DFT results

formula, case, functional, remark, theoretical mean energy of the minority-spin Ge s level in the gap (above the valence band edge) [eV], theoretical bottom of the minority-spin Ge s level in the gap (above the valence band edge) [eV], theoretical top of the minority-spin Ge s level in the gap (above the valence band edge) [eV], filling of the minority-spin Ge s level in the gap [%], share on Ge of the minority-spin Ge s level in the gap [%]
InAlP2 (P-4m2) doped with germanium to 3.4×10²⁰ cm⁻³ (3.12% of the indium sites), "ordered alloy, neutral dopants in a periodic supercell, undoped r2SCAN lattice parameters, without SOC", TASK on r²SCAN geometries, not checked against measurements, 2.26, 2.17, 2.36, 0.0, 28
"Ge-doped AlN (P63mc, 1.39% of Al sites substituted, 6.7×10²⁰ cm⁻³)", "non-SOC calculation, ordered array of neutral impurities, host at its undoped r2SCAN lattice constants", LAK on r²SCAN geometries, not checked against measurements, 5.14, 4.93, 5.21, 0.0, 34